Calculations on a (112̄0) slab of hexagonal GdInO₃ with r2SCAN yield an ionization potential (IP) of 5.9 eV.
Calculations on a (010) slab of orthorhombic SiS in No. 36 with r²SCAN+rVV10 yield an ionization potential (IP) of 5.2 eV.